Simulation summary

| Formula | Symmetry | System | Method | Remark | Result |
|---|---|---|---|---|---|
| Sr2SbSnAs | P-1 | - | HISS | - | calculated widest gap near the Fermi level 0.891 eV; calculated gap between filled and empty levels 0.891 eV |
| monoclinic TlNi$_3$O$_6$(010) surface | C2/m | film 8.4 angstroms in thickness | r²SCAN+rVV10 | doubtful: it includes the strain energy of another functional's geometry | surface energy 1.17 J/m2 |
| Cs2RuCl4Br2 | I4/mmm | - | MACE-MPA-0 (machine-learned potential) | - | formation energy -1.33 eV/atom |
| D1a WNi$_4$(101) surface | - | film 9.0 angstroms in thickness | HSE06 hybrid DFT | - | density of states within about 0.2 eV of the Fermi level 0.482 states/eV per atom |